amorphous TiO2 with an OH density of 4.1 per nm², holding the product of O-H* + MoOCl4 → O-MoOCl3* + HCl, reaction MoOCl3* + H2 → MoHCl3(OH)*, 1.46 nm² cell, gas at 10 Pa | transition-state theory on r2SCAN+rVV10 (remark: not checked against measurements; one patch of a glass that a learned potential made; with estimated vibrations) | lg(A/s⁻¹) for the forward reaction of the adsorbed reactant, T = 250 °C 11.4 | log10 of the rate constant from the adsorbed state in s⁻¹ at 250 °C -4.9
clean Cu(111) surface, reaction Ru(PhEt)(Et-chd) → Ru(PhEt)* + Et-chd* (Ru(PhEt)(Et-chd) = (1-ethyl-1,4-cyclohexadiene)(ethylbenzene)ruthenium) at a full inhibitor layer of acetylacetone (enol) (bound by Hacac → C5H7O2* + ½ H2; 2.7 per nm²), less one molecule per cell,, 1.48 nm² cell, gas at 10 Pa | transition-state theory on r2SCAN+rVV10 (remark: not checked against measurements; from a constrained structure, not a true saddle; the inhibitors move aside, over an unknown barrier; the top may be a constrained point on the way into the layer; with estimated vibrations) | lg(A/s⁻¹) for the forward reaction of the adsorbed reactant, T = 250 °C 15.9 | log10 of the rate constant from the adsorbed state in s⁻¹ at 250 °C 2.6
bare TiN(100), reaction Ru(cymene)(chd) → Ru(chd)* + cymene* (Ru(cymene)(chd) = (1,3-cyclohexadiene)(p-cymene)ruthenium) at a full inhibitor layer of acetic acid (bound by AcOH → C2H3O2* + ½ H2; 5.6 per nm²), 1.78 nm² cell, gas at 10 Pa | transition-state theory on r2SCAN+rVV10 (remark: not checked against measurements; a surface atom is drawn up, over an unknown barrier; from a constrained structure, not a true saddle; its electronic state is in doubt; the inhibitors move aside, over an unknown barrier; with estimated vibrations) | lg(A/s⁻¹) for the forward reaction of the adsorbed reactant, T = 250 °C 12.6 | log10 of the rate constant from the adsorbed state in s⁻¹ at 250 °C -46.1
H-terminated Si0.5Ge0.5(100)-(2×1) (one H per dimer atom), reaction Si-H* + Hf(NEtMe)4 → Si-Hf(NEtMe)3* + HNEtMe (Hf(NEtMe)4 = tetrakis(ethylmethylamido)hafnium), 1.22 nm² cell, gas at 10 Pa | transition-state theory on r2SCAN+rVV10 (remark: this method missed its lab check on sticking probabilities; crowded by its periodic images; one random arrangement of the alloy; with estimated vibrations) | lg(A/s⁻¹) for the forward reaction of the adsorbed reactant, T = 250 °C 12.2 | log10 of the rate constant from the adsorbed state in s⁻¹ at 250 °C 6.6
bare Mo(110), reaction Ru(tmm)(CO)3 → C7H5O3Ru* + H* (by C-H scission; Ru(tmm)(CO)3 = tricarbonyl(trimethylenemethane)ruthenium) at a full inhibitor layer of ethanol (bound by EtOH → C2H5O* + ½ H2; 5.9 per nm²), less one molecule per cell,, 1.54 nm² cell, gas at 10 Pa | transition-state theory on r2SCAN+rVV10 (remark: not checked against measurements; a lower path may exist; from a constrained structure, not a true saddle; the inhibitors move aside, over an unknown barrier; the reference layer relaxed to a lower form; the top may be a constrained point on the way into the layer; with estimated vibrations) | lg(A/s⁻¹) for the forward reaction of the adsorbed reactant, T = 250 °C 14.5 | log10 of the rate constant from the adsorbed state in s⁻¹ at 250 °C 4.2
clean Ru(0001) surface, reaction [C9H22NO3Si]* + Ru(tmm)(CO)3 → [C9H22NO3Si]Ru(tmm)(CO)2* + CO (Ru(tmm)(CO)3 = tricarbonyl(trimethylenemethane)ruthenium) at a full inhibitor layer of (3-aminopropyl)triethoxysilane (bound by APTES → SiC9H22NO3* + ½ H2; 1.3 per nm²), 1.57 nm² cell, gas at 10 Pa | transition-state theory on r2SCAN+rVV10 (remark: not checked against measurements; from a constrained structure, not a true saddle; with estimated vibrations) | lg(A/s⁻¹) for the forward reaction of the adsorbed reactant, T = 250 °C 12.5 | log10 of the rate constant from the adsorbed state in s⁻¹ at 250 °C -10.3
amorphous HfO2 with 6.7 OH per nm², reaction O-[C3H9Si]* + ZrCp(NMe2)3 → O-Zr(C5H5)(NMe2)2* + [C3H9Si]NMe2 (ZrCp(NMe2)3 = (cyclopentadienyl)tris(dimethylamido)zirconium) at a full inhibitor layer of (dimethylamino)trimethylsilane (bound by SiMe3(NMe2) + H* → SiC3H9* + C2H7N; 2.5 per nm²), less one molecule per cell,, 1.19 nm² cell, gas at 10 Pa | transition-state theory on r2SCAN+rVV10 (remark: not checked against measurements; from a constrained structure, not a true saddle; one patch of a glass that a learned potential made; with estimated vibrations) | lg(A/s⁻¹) for the forward reaction of the adsorbed reactant, T = 250 °C 9.1 | log10 of the rate constant from the adsorbed state in s⁻¹ at 250 °C -7.3
dried a-SiO2 with strained, exposed Si sites and 1.4 free OH/nm², reaction O-H* + Mo(PhEt)2 → O-Mo(PhEt)(PhEt·H)* (Mo(PhEt)2 = bis(ethylbenzene)molybdenum), 1.45 nm² cell, gas at 10 Pa | transition-state theory on r2SCAN+rVV10 (remark: this method missed its lab check on sticking probabilities; a lower path may exist; one patch of a glass that a learned potential made; the slab has a lower form; with estimated vibrations) | lg(A/s⁻¹) for the forward reaction of the adsorbed reactant, T = 250 °C 13.8 | log10 of the rate constant from the adsorbed state in s⁻¹ at 250 °C -1.2
bare TiC(100) slab, reaction Ru(tmm)(CO)3 → Ru(tmm)(CO)2* + CO* (Ru(tmm)(CO)3 = tricarbonyl(trimethylenemethane)ruthenium) at a full inhibitor layer of butanethiol (bound by BuSH → C4H9S* + H*; 2.5 per nm²), less one molecule per cell,, 1.21 nm² cell, gas at 10 Pa | transition-state theory on r2SCAN+rVV10 (remark: not checked against measurements; with estimated vibrations) | lg(A/s⁻¹) for the forward reaction of the adsorbed reactant, T = 250 °C 13.1 | log10 of the rate constant from the adsorbed state in s⁻¹ at 250 °C 2.8
amorphous InGaZnO4 with 6.9 OH per 100 Å² of surface, reaction O-[C3H9Si]* + HfCl4 → O-HfCl3* + [C3H9Si]Cl at a full inhibitor layer of (dimethylamino)trimethylsilane (bound by SiMe3(NMe2) + H* → SiC3H9* + C2H7N; 3.4 per nm²), less one molecule per cell,, 1.16 nm² cell, gas at 10 Pa | transition-state theory on r2SCAN+rVV10 (remark: not checked against measurements; one patch of a glass that a learned potential made; the slab has a lower form; with estimated vibrations) | lg(A/s⁻¹) for the forward reaction of the adsorbed reactant, T = 250 °C 10.6
clean W(110) surface, reaction [C4H9S]* + ZrCp(NMe2)3 → NMe2* + [C4H9S]Zr(C5H5)(NMe2)2 (ZrCp(NMe2)3 = (cyclopentadienyl)tris(dimethylamido)zirconium) at a full inhibitor layer of butanethiol (bound by BuSH → C4H9S* + ½ H2; 6.1 per nm²), 1.48 nm² cell, gas at 10 Pa | transition-state theory on r2SCAN+rVV10 (remark: not checked against measurements; an inhibitor lifts off the surface, over an unknown barrier; from a constrained structure, not a true saddle; with estimated vibrations) | lg(A/s⁻¹) for the forward reaction of the adsorbed reactant, T = 250 °C 8.0 | log10 of the rate constant from the adsorbed state in s⁻¹ at 250 °C -75.3
amorphous Si3N4 with 4.3 NH2 and 4.3 NH per nm², carrying the product of N-H* + MoO2(acac)2 → N-MoO2(acac)* + Hacac, reaction MoO2(acac)* + H2 → MoHO(OH)(acac)*, 2.33 nm² cell, gas at 10 Pa | transition-state theory on r2SCAN+rVV10 (remark: not checked against measurements; its edge-sharing tetrahedra may be unusually reactive; one patch of a glass that a learned potential made; the precursor's own reaction is doubtful; the reference surface relaxed to a lower form; the slab has a lower form; with estimated vibrations) | lg(A/s⁻¹) for the forward reaction of the adsorbed reactant, T = 250 °C 10.1 | log10 of the rate constant from the adsorbed state in s⁻¹ at 250 °C -3.5
bare cubic TaN(100), distorted, reaction Ru(dmbd)(CO)3 → Ru(dmbd)(CO)2* + CO* (Ru(dmbd)(CO)3 = tricarbonyl(2,3-dimethylbutadiene)ruthenium), 1.54 nm² cell, gas at 10 Pa | transition-state theory on r2SCAN+rVV10 (remark: this method missed its lab check on sticking probabilities; a lower path may exist; a structure isn't fully relaxed; an unconfirmed saddle; includes a rearrangement of the surface; its electronic state is in doubt; the adsorbed molecule has a nearly broken bond; the ideal slab's distortion is peculiar to this cell; with estimated vibrations) | lg(A/s⁻¹) for the forward reaction of the adsorbed reactant, T = 250 °C 13.6 | log10 of the rate constant from the adsorbed state in s⁻¹ at 250 °C 4.0
clean NiSi(010) facet (space group No. 62 in the Pnma setting, shortest lattice vector b), reaction [C4H9S]* + Ru(tmm)(CO)3 → [C4H9S]Ru(tmm)(CO)2* + CO (Ru(tmm)(CO)3 = tricarbonyl(trimethylenemethane)ruthenium) at a full inhibitor layer of butanethiol (bound by BuSH → C4H9S* + H*; 4.4 per nm²), less one molecule per cell,, 1.13 nm² cell, gas at 10 Pa | transition-state theory on r2SCAN+rVV10 (remark: not checked against measurements; a spectator ligand has slipped on or left its metal; from a constrained structure, not a true saddle; the products lie above the transition state; the reference layer relaxed to a lower form; the slab has a lower form; with estimated vibrations) | lg(A/s⁻¹) for the forward reaction of the adsorbed reactant, T = 250 °C 10.9 | log10 of the rate constant from the adsorbed state in s⁻¹ at 250 °C -12.4
model of the native oxide film on cobalt, wurtzite CoO(0001) with bridging OH at a surface density of 5.7 nm⁻², reaction O-H* + HfCp2Me2 → O-Hf(C5H5)Me2* + CpH (HfCp2Me2 = bis(cyclopentadienyl)dimethylhafnium), 1.40 nm² cell, gas at 10 Pa | transition-state theory on r2SCAN+rVV10 (remark: this method missed its lab check on sticking probabilities; a lower path may exist; with estimated vibrations) | lg(A/s⁻¹) for the forward reaction of the adsorbed reactant, T = 250 °C 12.3 | log10 of the rate constant from the adsorbed state in s⁻¹ at 250 °C 4.1
hydroxylated monoclinic ZrO2(-111), with 4.5 bridging OH per nm², carrying the product of O-H* + MoO2(acac)2 → O-MoO2(acac)* + Hacac, reaction MoO2(acac)* + H2 → (MoO2(acac)·H2)* (with its H-H bond parted), 1.33 nm² cell, gas at 10 Pa | transition-state theory on r2SCAN+rVV10 (remark: not checked against measurements; a lower path may exist; with estimated vibrations) | lg(A/s⁻¹) for the forward reaction of the adsorbed reactant, T = 250 °C 11.9 | log10 of the rate constant from the adsorbed state in s⁻¹ at 250 °C -6.0
NH2/OH/NH-terminated amorphous Si2N2O (1.7, 3.4 and 3.4 groups/nm², respectively), reaction N-H* + Hf(OtBu)4 → N-Hf(OtBu)3* + tBuOH (Hf(OtBu)4 = tetrakis(tert-butoxo)hafnium), 1.18 nm² cell, gas at 10 Pa | transition-state theory on r2SCAN+rVV10 (remark: this method missed its lab check on sticking probabilities; a lower, reacted state exists; crowded by its periodic images; its edge-sharing tetrahedra may be unusually reactive; one patch of a glass that a learned potential made; the slab has a lower form; with estimated vibrations) | lg(A/s⁻¹) for the forward reaction of the adsorbed reactant, T = 250 °C 12.7 | log10 of the rate constant from the adsorbed state in s⁻¹ at 250 °C 6.9
amorphous MoO3 with 4.1 OH per nm² (a model of molybdenum's native oxide), carrying the product of Ru(PhEt)(Et-chd) → Ru(PhEt)* + Et-chd, reaction Ru(PhEt)* + H2 → RuH(PhEt·H)*, 1.46 nm² cell, gas at 10 Pa | transition-state theory on r2SCAN+rVV10 (remark: not checked against measurements; a lower path may exist; a structure isn't fully relaxed; an approximate top, which may be no true saddle; includes a rearrangement of the surface; its electronic state is in doubt; one patch of a glass that a learned potential made; the precursor's own reaction is doubtful; with estimated vibrations) | lg(A/s⁻¹) for the forward reaction of the adsorbed reactant, T = 250 °C 15.0 | log10 of the rate constant from the adsorbed state in s⁻¹ at 250 °C 3.1
OH-terminated wurtzite ZnO(0001) with a bridging hydroxyl density of 5.6 nm⁻², reaction [C6H6N]* + HfCl4 → Cl* + [C6H6N]HfCl3 at a full inhibitor layer of aniline (bound by aniline + OH* → C6H6N* + H2O; 4.9 per nm²), less one molecule per cell,, 1.44 nm² cell, gas at 10 Pa | transition-state theory on r2SCAN+rVV10 (remark: not checked against measurements; from a constrained structure, not a true saddle; the constraint may raise the top; the polar slab has an unscreened field; with estimated vibrations) | lg(A/s⁻¹) for the forward reaction of the adsorbed reactant, T = 250 °C 11.6 | log10 of the rate constant from the adsorbed state in s⁻¹ at 250 °C 2.0
amorphous WO3 with an OH density of 4.1 nm⁻², as a model of native W oxide, reaction [C2H5O]* + MoCl5 → Cl* + [C2H5O]MoCl4 at a full inhibitor layer of ethanol (bound by EtOH + OH* → C2H5O* + H2O; 3.4 per nm²), less one molecule per cell,, 1.46 nm² cell, gas at 10 Pa | transition-state theory on r2SCAN+rVV10 (remark: not checked against measurements; a higher saddle may lie on the way; a lower path may exist; an unconfirmed saddle; one patch of a glass that a learned potential made; with estimated vibrations) | lg(A/s⁻¹) for the forward reaction of the adsorbed reactant, T = 400 °C 13.2 | log10 of the rate constant from the adsorbed state in s⁻¹ at 400 °C -1.4
AlN(0001) with θ(NH2) = 0.75 and θ(NH3) = 0.25 on top-layer Al, holding the chemisorbed fragment from N-H* + MoOF4 → N-MoOF3* + HF, reaction MoOF3* + H2 → MoHF3(OH)*, 1.00 nm² cell, gas at 10 Pa | transition-state theory on r2SCAN+rVV10 (remark: not checked against measurements; the adsorbed and transition states count from slightly different forms of the surface; the polar slab has an unscreened field; the precursor's own reaction is doubtful; the reference surface relaxed to a lower form; with estimated vibrations) | lg(A/s⁻¹) for the forward reaction of the adsorbed reactant, T = 250 °C 10.2 | log10 of the rate constant from the adsorbed state in s⁻¹ at 250 °C -6.9
bare NiAl(110), reaction Hf(NMe2)4 → C8H23HfN4* + H* (by C-H scission; Hf(NMe2)4 = tetrakis(dimethylamido)hafnium) at a full inhibitor layer of butanethiol (bound by BuSH → C4H9S* + ½ H2; 6.5 per nm²), 0.92 nm² cell, gas at 10 Pa | transition-state theory on r2SCAN+rVV10 (remark: not checked against measurements; a surface atom is drawn up, over an unknown barrier; crowded by its periodic images; from a constrained structure, not a true saddle; the inhibitors move aside, over an unknown barrier; with estimated vibrations) | lg(A/s⁻¹) for the forward reaction of the adsorbed reactant, T = 250 °C 8.6 | log10 of the rate constant from the adsorbed state in s⁻¹ at 250 °C -56.9
Ge(100)-(2×1), with one H on each dimer atom, reaction Ge-H* + MoO2Cl2 → Ge-(MoO2Cl2·H)*, 1.28 nm² cell, gas at 10 Pa | transition-state theory on r2SCAN+rVV10 (remark: this method missed its lab check on sticking probabilities; with estimated vibrations) | lg(A/s⁻¹) for the forward reaction of the adsorbed reactant, T = 250 °C 12.2 | log10 of the rate constant from the adsorbed state in s⁻¹ at 250 °C 4.6
4H-SiC(0001) surface with one OH group bonded to each topmost Si, reaction O-H* + Ru(dmbd)(CO)3 → O-Ru(CO)3(dmbd·H)* (Ru(dmbd)(CO)3 = tricarbonyl(2,3-dimethylbutadiene)ruthenium), 0.98 nm² cell, gas at 10 Pa | transition-state theory on r2SCAN+rVV10 (remark: this method missed its lab check on sticking probabilities; on the hexagonally stacked one of this polytype's two terraces; with estimated vibrations) | lg(A/s⁻¹) for the forward reaction of the adsorbed reactant, T = 250 °C 11.1 | log10 of the rate constant from the adsorbed state in s⁻¹ at 250 °C -8.8
hydroxylated (0001) surface of hexagonal La2O3 with 10.0 OH groups per nm², reaction O-H* + Hf(NMe2)4 → O-Hf(NMe2)3* + HNMe2 (Hf(NMe2)4 = tetrakis(dimethylamido)hafnium) at a full inhibitor layer of aniline (bound by aniline + OH* → C6H6N* + H2O; 3.3 per nm²), less one molecule per cell,, 1.20 nm² cell, gas at 10 Pa | transition-state theory on r2SCAN+rVV10 (remark: not checked against measurements; the slab has a lower form; the surface has many forms, and lower ones may exist; with estimated vibrations) | lg(A/s⁻¹) for the forward reaction of the adsorbed reactant, T = 250 °C 9.2 | log10 of the rate constant from the adsorbed state in s⁻¹ at 250 °C -0.4
clean Co(0001) surface, reaction HfCp2Cl2 → Hf(C5H5)2Cl* + Cl* (HfCp2Cl2 = dichlorobis(cyclopentadienyl)hafnium), 0.84 nm² cell, gas at 10 Pa | transition-state theory on r2SCAN+rVV10 (remark: this method missed its lab check on sticking probabilities; a higher saddle may lie on the way; crowded by its periodic images; the adsorbed molecule has a nearly broken bond) | lg(A/s⁻¹) for the forward reaction of the adsorbed reactant, T = 250 °C 12.0 | log10 of the rate constant from the adsorbed state in s⁻¹ at 250 °C 10.8
CoSi2(111) (bare, Si-Co-Si termination), reaction Hf(NMe2)4 → C8H23HfN4* + H* (by C-H scission; Hf(NMe2)4 = tetrakis(dimethylamido)hafnium) at a full inhibitor layer of aniline (bound by aniline → C6H6N* + H*; 3.6 per nm²), 1.10 nm² cell, gas at 10 Pa | transition-state theory on r2SCAN+rVV10 (remark: not checked against measurements; from a constrained structure, not a true saddle; with estimated vibrations) | lg(A/s⁻¹) for the forward reaction of the adsorbed reactant, T = 250 °C 6.5 | log10 of the rate constant from the adsorbed state in s⁻¹ at 250 °C -29.5